DFT results

free-standing (001) slab of tetragonal (P42/nmc) ZrO<sub>2</sub> with 2 cation layers, indexed to lattice parameters 3.6, 3.6 and 5.2 Å, clean slab with relaxed in-plane lattice vectors, areas of the bulk-truncated slab by HSE06 on r2SCAN+rVV10 geometries (remark: not checked against measurements; the k-mesh can miss a band edge) -> electron affinity (from the bulk band edge, mean of both faces) 2.95 eV
freestanding (011)-oriented Hf<sub>0.5</sub>Zr<sub>0.5</sub>O<sub>2</sub> thin film 8 cation layers thick, cut from the ferroelectric orthorhombic Pca2_1 phase, polar axis c, Hf and Zr in alternate planes, at -3% biaxial strain, with 1 × (OH⁻ added on the positive face and H⁺ added on the negative face) per 35 Å² cell by HSE06 on r2SCAN+rVV10 geometries (remark: not checked against measurements; sensitive to the arrangement of H; the k-mesh can miss a band edge) -> electron affinity (from the bulk band edge, polarization's positive face) 2.27 eV, electron affinity (from the bulk band edge, polarization's negative face) 1.18 eV
free-standing (111) slab of monoclinic (P21/c) HfO<sub>2</sub> with 5 cation layers, +3% equibiaxial strain, adsorbate-free by one-shot HSE06 on r2SCAN+rVV10 orbitals and geometries (remark: not checked against measurements; the k-mesh can miss a band edge) -> electron affinity (from the bulk band edge, mean of both faces) 2.26 eV
free-standing brookite TiO<sub>2</sub>(001) slab with 7 cation layers, indexing cell: 9.2 × 5.4 × 5.1 Å, adsorbates: none by one-shot HSE06 on r2SCAN+rVV10 orbitals and geometries (remark: not checked against measurements; one-shot gaps come out too wide in this compound; the k-mesh can miss a band edge) -> electron affinity (from the bulk band edge, mean of both faces) 3.94 eV